Calculated properties

We ran r2SCAN+U on ScMo2O6 (P2_1) and found that its pressure derivative of the band gap is -11.9 meV/GPa, its calculated band gap volume deformation potential is 2.55 eV, its calculated volume deformation potential of the minimum direct band gap is 2.97 eV, its d ln μ/d ln V of the magnetic moment μ is 0.34 and its incompressibility K is 214 GPa.